Simulation summary

Crystal & Symmetry & System & Functional & Remark & Result \\
\hline
intermetallic BaCa3Zn2(100) surface & P4mm, tetragonal & top layer Ca2Zn, then BaCaZn & r2SCAN & - & E_vac − EF 3.01 eV \\
Cu3PS4 & Pmn21 & Cu migration by the interstitial mechanism, charge: 1, path: the easiest & r2SCAN on a learned potential's paths & - & activation energy for migration 0.17 eV \\
hafnium zirconium oxide HfZrO4 & P-1, triclinic & (001) face, top layer O, then O and Zr, from the bulk band edges & HSE06 & - & IP 8.26 eV \\
cesium titanium fluoride CsTiF4 & P4/nmm, tetragonal & (100) face, top layer a half-occupied layer of CsF, then F, from the bulk band edges & r2SCAN+U & - & E_vac − E_CBM 1.39 eV \\
strontium titanium nitride SrTiN2 & P4/nmm, tetragonal & vacancy on the titanium sublattice & r2SCAN with HSE06 band edges & - & number of unpaired electrons in the -3 charge state 1; number of unpaired electrons in the -4 charge state 0.00 \\
mercury cadmium telluride Hg3CdTe4 & P-43m, cubic & neutral vacancy on the tellurium sublattice, at the Te-rich extreme & r2SCAN+rVV10 & ends as Hg on Te's site beside a vacancy of Hg & unrelaxed E_form 3.23 eV \\
Ga2MgS2Se2 & R-3m, rhombohedral & vacancy on the sulfur sublattice & r2SCAN+rVV10 with HSE06 band edges & further charges may be stable & emission linewidth at room temperature for electron capture by the +1 charge state 0.53 eV \\
MgO6P2(110) surface & C2/c, monoclinic & top layer O, then MgO, from the bulk band edges & HSE06 & - & E_vac − E_CBM 0.84 eV \\
scheelite-type CaMoO4(112) surface & - & top layer O, then O, from the bulk band edges & HSE06 & - & IP 8.52 eV \\
hexagonal BN & - & vacancy on the nitrogen sublattice, under the most favorable growth conditions for the defect & r2SCAN+rVV10 with HSE06 band edges & The perfect crystal gains by a distortion that a defect or a carrier set off in another calculation, so it is probably unstable at 0 K, and these numbers are for the undistorted form & defect formation enthalpy with the Fermi energy at midgap 4.52 eV \\
Ag2S2SnTe & Imm2, orthorhombic & tin-on-silver antisite, under the most favorable growth conditions for the defect & r2SCAN+rVV10 with HSE06 band edges & further charges may be stable & defect formation enthalpy with the Fermi energy at midgap 0.61 eV \\
lanthanum platinum germanide La2Pt3Ge & Pmm2, orthorhombic & (111) face, top layer a half-occupied layer of Pt, then Pt and 2 La & r2SCAN & - & E_vac − EF 3.44 eV \\
gallium nitride GaN & - & pair made of an iron substitutional on gallium and a sulfur substitutional on nitrogen & r2SCAN & - & donor level (+1/0) above Ev 1.59 eV \\
barium zinc tin sulfide BaZnSnS4 & Fdd2, orthorhombic & vacancy on the sulfur sublattice, Wyck. 16b, frac. coords. 0.13 0.46 0.88 & r2SCAN+rVV10 with HSE06 band edges & further charges may be stable & number of unpaired electrons in the +2 charge state 0.00; number of unpaired electrons in the +1 charge state 1; number of unpaired electrons in the 0 charge state 0.00 \\
Cs2Ni(NO3)4 & P-1 & (001) surface, ending in O over O and CsN, from the bulk band edges & r2SCAN+U & - & IP 6.42 eV \\
copper niobium oxide Cu3Nb2O8 & P-1, triclinic & (12-2) face, top layer CuO3, then CuNb2O2, from the bulk band edges & r2SCAN & - & E_vac − E_CBM 5.28 eV \\